{"formula": "electron-induced heterolytic cleavage ZnBrI → ZnI⁺ + Br⁻ in the gas phase", "xc": "PBE0-D3(BJ)//ωB97X-D3(BJ)", "remark": "not checked against measurements", "thermochemical onset at 0 K [eV]": 8.83}